Simulation summary

trigonal Ba9La2O36Ti12 (space group P3m1) by r²SCAN → static dielectric constant ε_0 82.7